Calculations on a bilayer of GaSe-type GaInSe2 (Se-In-Ga-Se from the bottom) on SnSe2 in AbC BccB stacking (sites lettered from the bottom, anions in capitals, strained to a common lattice) with r2SCAN+rVV10 (remark: not checked against measurements) yield an energy relative to AbC AbbA stacking of 0.70 meV per unit cell, a perpendicular distance between facing atomic planes of neighbouring layers of 3.180 Å, an out-of-plane potential difference (top minus bottom, in vacuum) of 318.3 mV, an interlayer shear phonon frequency with the layers treated as rigid of 13.3 cm⁻¹, a wavenumber of the rigid-layer breathing mode of 25.3 cm⁻¹ and an electron transfer from the bottom layer to the top layer of -1.31 ×10¹² cm⁻².
With LDA, we obtain for a bilayer of GaSe-type GaInS2 (S-Ga-In-S from the bottom) on PtSe2 in AbC BccB stacking (sites lettered from the bottom, anions in capitals, strained to a common lattice) (remark: not checked against measurements) an energy relative to AbC AbbA stacking of 18.51 meV per unit cell, a perpendicular distance between facing atomic planes of neighbouring layers of 2.983 Å, an out-of-plane potential difference (top minus bottom, in vacuum) of -330.8 mV, an interlayer shear phonon frequency with the layers treated as rigid of 14.0 cm⁻¹ and a wavenumber of the rigid-layer breathing mode of 28.4 cm⁻¹.